First-principles data

We ran ωB97X on HfZrGe2O8 (I-4m2) (+3% biaxial strain in the (100) plane) and found that its computed bandgap energy is 11.00 eV. We ran DFT (LDA) on Bi₃S₃O₂ (#139) (ε_[100] = +1.5%, uniaxial) (remark: doubtful: the gap is so narrow that the bands may be crossed or inverted) and found that its computed bandgap energy is 0.13 eV. When Co3PdC (Pm-3m) is calculated with DFT-r2SCAN, the computed bandgap energy is 0.00 eV. We ran HISS on lutetium monotelluride (#129) and found that its computed bandgap energy is 0.00 eV. When Pb₃SnO₆ (#148) (ε_[11-20] = -1%, uniaxial) is calculated with DFT-HSE06, the computed bandgap energy is 1.70 eV. We ran DFT-HSE06 on ordered LiBa₀.₅Sr₀.₅Sb (#164) and found that its computed bandgap energy is 1.20 eV. We ran DFT-HSE06 on Be2Zn4S2TeSe3 (C2) and found that its computed bandgap energy is 2.77 eV. When Nb3Au (P4/mmm) is calculated with DFT-HSE06, the computed bandgap energy is 0.00 eV. Measurements on Nb3Au (A15, Pm-3n) find a band gap of 0 eV (a metal, no gap). We ran WC on Lu3AuO6 (P-1) and found that its computed bandgap energy is 1.79 eV. When SrMg₆In₂ (#123) is calculated with DFT-HSE06, the computed bandgap energy is 0.00 eV. When Sr4Po3S (Pm-3m) is calculated with B3PW91, the computed bandgap energy is 2.89 eV. We ran r²SCAN+rVV10 on Ag₂HgSiO₄ (#121) and found that its computed bandgap energy is 0.00 eV. When ordered BaSe₀.₂₅Te₀.₇₅ (#47) is calculated with r²SCAN0+SOC, the computed bandgap energy is 2.97 eV. We ran GW (G0W0@r²SCAN) on nickel cyanamide (#166) (under biaxial strain of -4.5% in the (0001) plane) and found that its computed bandgap energy is 2.51 eV. When HgYOSe (C2) is calculated with DFT (LDA), the computed bandgap energy is 0.94 eV. When TaV₂ Laves phase (#227) (under biaxial strain of +0.8% in the (111) plane) is calculated with r²SCAN+D3(BJ)-ATM, the computed bandgap energy is 0.00 eV. Measurements on unstrained TaV2 (C-15, Fd-3m) find a band gap of 0 eV (a metal, no gap).